With r²SCAN, we obtain for a neutral N vacancy in a sheet of UNI (24-atom cell) (remark: doubtful) a work function φ of 4.3 eV. Calculations on a neutral Ga vacancy (7-fold site) in Ba4Ga2O [P21/m] (28-atom cell, from the pure elements) with r²SCAN yield a formation energy E_f of 1.4 eV. Calculations on a substitutional Bi impurity at the Se site (site 2 of 2) in MoSeTe [No. 44] (on 1 of 8 sublattice sites) with LDA (remark: doubtful: the moment doesn't fit the electron count, so bands are partly filled on this k-mesh) yield a total magnetization of the cell of 0.756 μ_B and a max. atomic spin moment ms of 0.149 μ_B. Calculations on Pb2AuI7 [No. 2] with HSE yield a computed band gap of 1.8 eV. With r²SCAN, we obtain for a 2D slab of GeBi2Se4 [No. 166] (1L) an electron affinity of 4.8 eV. Calculations on a neutral P vacancy (site 1 of 6) in In2GaP3 [No. 8] (36-atom supercell, referenced to the pure elements) with vdW-DF2 (remark: doubtful: it includes the strain energy of another functional's geometry) yield a formation energy E_f of 1.9 eV. Calculations on the Ag2ZnF5 (0 1 0) surface [No. 63] (slab thickness = 10.8 Å) with r²SCAN yield a mean nearest-neighbour distance of 2.052 Å, a distance between the top and bottom atomic planes of the slab of 9.189 Å and a shortest interatomic distance of 1.900 Å. Calculations on a neutral Ga vacancy (site 3 of 3) in Ca4MgGa3 [No. 123] (32 atoms per supercell) with TM yield an electronic DOS in a window of about ±0.4 eV centered on the Fermi energy of 0.544 states/eV per atom.